Computed values

RhAsSe [P213] by DFT-r2SCAN → mean lattice thermal conductivity with one isotope of each element at 300 K by the Boltzmann equation in r2SCAN 28.55 W/(m K), share of the heat-carrying phonons' scattering that is by four-phonon collisions at 300 K by the Boltzmann equation in r2SCAN 5 %
Lu<sub>3</sub>AlO<sub>6</sub> [R-3, No. 148] by DFT-r2SCAN → mean lattice thermal conductivity with one isotope of each element at 300 K by the Boltzmann equation in r2SCAN 11.50 W/(m K), share of the heat-carrying phonons' scattering that is by four-phonon collisions at 300 K by the Boltzmann equation in r2SCAN 2 %
CuIn<sub>2</sub>S<sub>3</sub>Cl [R-3m, No. 166] by DFT-r2SCAN → mean lattice thermal conductivity with one isotope of each element at 300 K by the Boltzmann equation in r2SCAN 3.13 W/(m K), share of the heat-carrying phonons' scattering that is by four-phonon collisions at 300 K by the Boltzmann equation in r2SCAN 14 %
SrAu2O4 [I41/a] by DFT-r2SCAN → mean lattice thermal conductivity with one isotope of each element at 300 K by the Boltzmann equation in r2SCAN 14.72 W/(m K), share of the heat-carrying phonons' scattering that is by four-phonon collisions at 300 K by the Boltzmann equation in r2SCAN 5 %
corundum-type In2O3 [R-3c] by DFT-r2SCAN → mean lattice thermal conductivity with one isotope of each element at 300 K by the Boltzmann equation in r2SCAN 15.97 W/(m K), share of the heat-carrying phonons' scattering that is by four-phonon collisions at 300 K by the Boltzmann equation in r2SCAN 4 %
FeSbS [P21/c] by DFT-r2SCAN → mean lattice thermal conductivity with one isotope of each element at 300 K by the Boltzmann equation in r2SCAN 16.79 W/(m K), share of the heat-carrying phonons' scattering that is by four-phonon collisions at 300 K by the Boltzmann equation in r2SCAN 2 %
TlCuHfS<sub>3</sub> [Cmcm, No. 63] by DFT-r2SCAN → mean lattice thermal conductivity with one isotope of each element at 300 K by the Boltzmann equation in r2SCAN 1.59 W/(m K), share of the heat-carrying phonons' scattering that is by four-phonon collisions at 300 K by the Boltzmann equation in r2SCAN 21 %
ScSbO<sub>4</sub> [Cmmm, No. 65] by DFT-r2SCAN → mean lattice thermal conductivity with one isotope of each element at 300 K by the Boltzmann equation in r2SCAN 35.12 W/(m K), share of the heat-carrying phonons' scattering that is by four-phonon collisions at 300 K by the Boltzmann equation in r2SCAN 4 %, rise in the lattice thermal conductivity in r2SCAN at 300 K with one isotope of each element 0.6 %